When the gas-phase reaction [V(NH2)4]2 → 2 V(NH2)4 is calculated with ωB97M-V//PBE0-D3(BJ) (remark: not checked against measurements; spin-contaminated; a ground state's spin is unsure), the Δ_dissH(298 K) is 73.7 kJ mol⁻¹, the ΔG_rxn at 298 K and 1 bar is 14 kJ mol⁻¹, the ΔG_rxn at 500 K and 1 bar is -29 kJ mol⁻¹ and the ΔG_rxn at 700 K and 1 bar is -72 kJ mol⁻¹.
We ran LC-ωPBE-D3(BJ)/SMD//B3LYP-D4 on the aqueous cleavage of the Si-Si bond of SiH(OSiH3)(SiH3)-SiH3 (a cluster model of silicon's native oxide) by F⁻ (plus 3 explicit H2O, etchant conc. 1 M, proceeding associatively) (remark: this method missed its lab check; no saddle was found, so a constrained structure stands in for it) and found that its Gibbs free energy change at 25 °C from the separated reactants to transition state 1 (Si-F bond-forming step) is 51.4 kJ mol⁻¹, its relative Gibbs energy of TS2 (Si-Si cleavage, 25 °C, separated reactants = 0) is 84.5 kJ mol⁻¹ and its ΔG(isolated reactants → TS3) at 25 °C with the Si-O bond forming in TS3 is 87.9 kJ mol⁻¹.
We ran rev-vdW-DF2 on an ordered monolayer of the alkyne C6H10 (R-C≡CH → RCC* + ½ H2, R = butyl) on bare Mo(110) surface (molecular coverage 4.09 nm⁻², 2 per periodic cell) and found that its number of gauche dihedrals in the tail chains is 0 per cell, its mean number of surface anchoring bonds is 6 per molecule and its mean C_ads–Mo_surf bond length is 2.22 Å.
We ran r2SCAN+rVV10 on the reaction 2 As (top layer) → As2(g) + a dimer vacancy (desorption of a group V dimer) at the two atoms of one dimer (bare As and bare As) on clean InAs(001)-c(4×4)β (the dimer is the middle one of its block, 1.48 nm² cell) (remark: for the first to leave a perfect terrace) and found that its zero-point energy correction to the reaction energy to the separated products is -0.03 eV.
We ran HSE06 on a P substitutional on O (P_O) in t-zirconia (remark: the host's gap may be too narrow; not checked against measurements) and found that its ε(+/-) − Ev is 3.76 eV and its Ec − ε(+/-) is 1.97 eV.
We ran PBEsol on HSE06 geometries on an Al vacancy (V_Al) in α-alumina (charge 0, spin 3/2, about C3 symmetry, nucleus: Al with 6 O at 1.86 to 1.97 Å, 3.0 Å from the atom with the most spin, mean of 3 alike) (remark: the ground state is unsure) and found that its ²⁷Al quadrupolar coupling constant is 1.31 MHz and its ∫(ρ↑ − ρ↓) dV over the atom's Voronoi cell is -0.001 electrons.
We ran optB88-vdW//r2SCAN+rVV10 on a full inhibitor layer of bis(dimethylamino)dimethylsilane (bound by SiMe2(NMe2)2 → SiC4H12N* + C2H6N*) on clean W(110) surface (1.48 nm² periodic slab, molecular surface concentration 1.3 nm⁻²) (remark: r2SCAN+rVV10 missed its lab check on layers' densities and losses) and found that its average reaction energy per molecule is -2.75 eV and its reaction energy for re-adsorption of the most weakly bound molecule is -2.58 eV.
We ran r2SCAN on interstitial C in beta-Ga2O3 (C2/m) (charge +4, Cs symmetry, atom: the defect's C, with 3 O as neighbours) (remark: further local modes may be missing) and found that its maximum eigenvalue of the atom's 3×3 on-site Hessian block (all other atoms frozen) is 69.0 eV/Å², its on-site IFC (intermediate axis, other atoms fixed) is 61.7 eV/Å² and its on-site force constant along the softest direction (all other atoms fixed) is 25.6 eV/Å².
We ran RPBE//rev-vdW-DF2 on the reaction Ru(cyclo[CCHCHCHCHCH])(chd)* → Ru(chd)* + cyclo[CCHCHCHCHCH]* on Ru(0001) precovered with 7.5 CO per nm² (1.59 nm² cell, chd: 1,3-cyclohexadiene) and found that its activation energy from the adsorbed reactant is 0.91 eV and its reverse barrier referenced to the products adsorbed separately is 0.64 eV.
When amorphous InGaZnO4 containing an O_i defect (charge 0, as a peroxide ion, with O bonded to In at 2.16 Å, In at 2.40 Å, and O bonded to Ga at 1.86 Å, In at 2.24 Å) is calculated with r2SCAN (remark: a learned potential made the glass; the holes would rather be in the valence band), the d_O–O is 1.485 Å, the ω_max of the defect (harmonic, host fixed) is 874 1/cm and the average Bader effective charge of the O in question is -0.69 e.
When an In atom (bonded to 4 O; to 5 O without the defect; 2.66 Å from the defect) at an O vacancy (charge 0; the missing O was bonded to 4 In; nearest metals In at 1.9 Å, In at 2.2 Å, In at 2.6 Å, In at 2.7 Å and Zn at 3.2 Å) in amorphous In-Ga-Zn-O (In:Ga:Zn = 2:1:1) is calculated with HSE06 on r2SCAN geometries (remark: such values missed their lab check, which had only other elements; a learned potential made the glass), the ¹¹⁵In quadrupolar coupling constant C_Q is -251 MHz.
When an O atom (bonded to 4 Zn; 3.72 Å from the defect) at an O vacancy holding one H (charge -1; as H on metal; the missing O was bonded to 1 Ga and 3 Zn; nearest metals Zn at 1.5 Å, Zn at 1.6 Å, Zn at 1.8 Å, Zn at 2.0 Å and Zn at 3.3 Å) in amorphous Ga-Zn oxide (Ga:Zn = 1:2) is calculated with HSE06 on r2SCAN geometries (remark: such values missed their lab check; a learned potential made the glass; metals trap two of the electrons, and in HSE06 such forms are almost never as stable as charge +1), the ¹⁷O quadrupole coupling constant (C_Q) is -2.48 MHz.
When substitutional vanadium in diamond cubic silicon (defect charge -1, spin moment 2 μB, phonon-electron scattering not included) is calculated with PBEsol (partly with r2SCAN force constants) + T-matrix and Boltzmann transport (remark: the same calculation in r2SCAN missed its lab check on dopants that give free carriers; leaves out scattering by the defect's spin or reorientation; from a small supercell, whose images affect the defect strongly), the lattice thermal conductivity at room temperature for a defect concentration of 1 × 10¹⁷ cm⁻³ is 131 W/m·K, the phonon thermal conductivity at room temperature and a defect density of 1 × 10¹⁸ cm⁻³ is 128 W/m·K, the lattice thermal conductivity (LTC) with 1 × 10^19 defects/cm^3 at room temperature is 110 W/m·K, the phonon thermal conductivity at room temperature and a defect density of 1 × 10²⁰ cm⁻³ is 67.7 W/m·K and the lattice thermal conductivity (LTC) with 1 × 10^21 defects/cm^3 at room temperature is 27.1 W/m·K.
When gaseous Rh(hfac)(CO) (hfac: hexafluoroacetylacetonate) is calculated with ωB97M-V//ωB97X-D3(BJ), the singlet–triplet gap (ET − ES) is 22.5 kJ mol⁻¹.
When gaseous SiPh (name: phenylsilicon) is calculated with ωB97M-V//ωB97X-D3(BJ) (remark: not checked against measurements), the first vertical ionization energy is 6.57 eV, the adiabatic ionization energy is 6.37 eV, the EA_vert is 1.04 eV, the electron affinity (adiabatic) is 1.12 eV and the anion VDE is 1.10 eV.
When tetragonal (P42/nmc) ZrO2 with Si on 9.38% of the cation sites (stress-free, one quasi-random Zr29Si3O64 cell) is calculated with LDA (remark: not checked against measurements), the min(apc, bpc, cpc) is 4.998 Å, the second-longest pseudocubic lattice parameter is 5.059 Å and the longest edge of the pseudocubic cell is 5.059 Å.